## monoclinic VO2(IO3) (P2, #3)
HSE06 results
calculated band gap: 2.23 eV

## hexagonal Ba2AlNbO6 (P6_3/mmc, #194)
HSE06 results
calculated band gap: 3.05 eV